transition-state theory on optB88-vdW//r2SCAN+rVV10 run on amorphous Si2N2O with 1.7 NH2, 3.4 OH and 3.4 NH per nm², tetrakis(ethylmethylamido)hafnium adsorbed, 1.18 nm² cell, gas at 10 Pa (remark: not checked against measurements; crowded by its periodic images; one patch of a glass that a learned potential made; the slab has a lower form) finished: log10 of the equilibrium fractional coverage by the intact molecule at 250 °C, ignoring reactions = -4.1
transition-state theory on rev-vdW-DF2//r2SCAN+rVV10 run on clean TiN (100) facet, 1,3-dimethylimidazol-2-ylidene adsorbed, 1.16 nm² cell, gas at 10 Pa (remark: not checked against measurements) finished: log10 of the equilibrium fractional coverage by the intact molecule at 250 °C, ignoring reactions = -0.9